First-principles data

[DFT (r2SCAN)] rhombohedral Al3GaCdZnO8 [R3m]: electron band mass = 0.32 m_0
[rev-vdW-DF2] orthorhombic GaBN2 [Pmm2]: electron band mass = 0.47 m_0
[PW91] rhombohedral AlBiO3 [R3m], +0.75% strain applied along the [11-20] axis: electron band mass = 0.32 m_0
[DFT (PBE)] rhombohedral LiSbTi2S6 [R3], -0.75% strain applied along the [0001] axis: electron band mass = 1.05 m_0
[DFT (PBE)] orthorhombic Al5GaAs6 [Pmm2], biaxially strained by -1.5% in the (001) plane: electron band mass = 0.34 m_0
[vdW-DF-cx] hexagonal ZrLu2N2S2 [P-6m2]: electron band mass = 0.55 m_0
[SCAN] kyawthuite (BiSbO4) [C2/c], +3.6% shear strain between [010] and [001]: electron band mass = 0.67 m_0
[DFT (PBEsol)] germanium selenide (GeSe), 2D form (remark: doubtful): electron band mass = 0.12 m_0
[WC] monoclinic In2GeHfO7 [Cm]: electron band mass = 0.35 m_0
[TPSS] orthorhombic PbTiBa2O6 [Amm2]: electron band mass = 0.54 m_0
[DFT (PBEsol)] Rb2AgInCl6 double perovskite [Fm-3m]: electron band mass = 0.26 m_0
[DFT (PBE)] orthorhombic WSnO5 [Pmc21], biaxially strained by -0.8% in the (100) plane: electron band mass = 0.73 m_0
[DFT (LDA)] trigonal Sn2ZrHfS8 [P3m1], biaxially strained by +0.8% in the (0001) plane: electron band mass = 0.57 m_0
[WC] monoclinic Zn5Se2Te3 [Cm]: electron band mass = 0.09 m_0
[DFT (PBEsol)] rhombohedral SnCu3CdSiO8 [R3m], (0001)-plane biaxial strain: -3%, cell clamped out of plane (remark: doubtful: the gap is so narrow that the bands may be inverted): electron band mass = 1.65 m_0
[DFT (PBE)] monoclinic LiPSe2 [Cc], biaxially strained by +0.8% in the (100) plane: electron band mass = 0.41 m_0
[DFT (PBE)] orthorhombic TaScBa2O6 [Pmm2], biaxially strained by -2% in the (010) plane: electron band mass = 0.44 m_0
[PBEsol+D3] triclinic SnGa8GeO16 [P-1]: electron band mass = 0.25 m_0
[rSCAN] monoclinic CrAuO2 [C2/m]: electron band mass = 0.80 m_0
[DFT (PBEsol)] monoclinic NbTaY2O8 [C2], biaxially strained by -2.4% in the (010) plane (remark: doubtful): electron band mass = 2.41 m_0
[PBEsol+U] tetragonal Ti2PbCaO6 [P4/mmm] (remark: doubtful): electron band mass = 0.67 m_0
[DFT (PBE)] Ba2SI2 [Ibam]: electron band mass = 0.61 m_0
[DFT (PBEsol)] NaLaHfSnO6 [I-4], +0.8% uniaxial strain along [110]: electron band mass = 0.59 m_0
[DFT (r2SCAN)] GaIn6P7 [R3m], -2.4% biaxial strain in the (0001) plane, other dimensions held: electron band mass = 0.13 m_0